[PBE0-D3(BJ)] gas-phase reaction Ru(CO)4(NCMe) → Ru(CO)3(NCMe) + CO, NCMe: acetonitrile: Ru-C distance to the leaving ligand in the reactant = 1.940 Å, total Wiberg-Mayer bond order to the leaving ligand = 0.81, relaxed force constant of the bond that breaks = 222 N/m, Bader charge on the leaving ligand in the reactant = -0.22 e, electronic dissociation energy to unrelaxed fragments = 177 kJ/mol
[PBE0-D3(BJ)] the gas-phase reaction RuCp(SiH3)(CO)2 → RuCp(SiH3)(CO) + CO: Ru-C distance to the leaving ligand in the reactant = 1.859 Å, total Wiberg-Mayer bond order to the leaving ligand = 1.06, relaxed force constant of the bond that breaks = 354 N/m, Bader charge on the leaving ligand in the reactant = -0.19 e, electronic dissociation energy to unrelaxed fragments = 288 kJ/mol
[PBE0-D3(BJ)] gas-phase reaction Ru(EtCp)Me(CO)2 → Ru(EtCp)(CO)2 + Me: Ru-C distance to the leaving ligand in the reactant = 2.134 Å, total Wiberg-Mayer bond order to the leaving ligand = 0.70, relaxed force constant of the bond that breaks = 194 N/m, Bader charge on the leaving ligand in the reactant = -0.23 e, electronic dissociation energy to unrelaxed fragments = 282 kJ/mol
[PBE0-D3(BJ)] gas-phase reaction Ru(CO)4(CNMe) → Ru(CO)3(CNMe) + CO, CNMe: methyl isocyanide: Ru-C distance to the leaving ligand in the reactant = 1.934 Å, total Wiberg-Mayer bond order to the leaving ligand = 0.80, relaxed force constant of the bond that breaks = 241 N/m, Bader charge on the leaving ligand in the reactant = -0.21 e, electronic dissociation energy to unrelaxed fragments = 189 kJ/mol
[PBE0-D3(BJ)] gas-phase reaction Ru(dmbd)(CO)3 → Ru(dmbd)(CO)2 + CO, dmbd: 2,3-dimethylbutadiene: Ru-C distance to the leaving ligand in the reactant = 1.912 Å, total Wiberg-Mayer bond order to the leaving ligand = 0.89, relaxed force constant of the bond that breaks = 270 N/m, Bader charge on the leaving ligand in the reactant = -0.18 e, electronic dissociation energy to unrelaxed fragments = 212 kJ/mol
[PBE0-D3(BJ)] gas-phase reaction Ru(CO)3(tBu-dad) → Ru(CO)2(tBu-dad) + CO, tBu-dad: 1,4-di-tert-butyl-1,4-diazabutadiene: Ru-C distance to the leaving ligand in the reactant = 1.887 Å, total Wiberg-Mayer bond order to the leaving ligand = 0.95, relaxed force constant of the bond that breaks = 298 N/m, Bader charge on the leaving ligand in the reactant = -0.21 e, electronic dissociation energy to unrelaxed fragments = 244 kJ/mol